First-principles data

| Crystal | Space group | Case | Method | Remark | on-site magnetic moment of Ge in the +3 charge state, integrated over the PAW sphere [Bohr magnetons] | on-site magnetic moment of Ge in the -1 charge state, integrated over the PAW sphere [Bohr magnetons] |
|---|---|---|---|---|---|---|
| rhombohedral Bi$_2$Se$_3$ | R$\bar{3}$m, no. 166 | germanium-for-selenium substitution, on the 6c site with 3 Bi neighbours at a mean 2.85 Å | r2SCAN+rVV10 | this charge state isn't settled | 0.05 | 0.18 |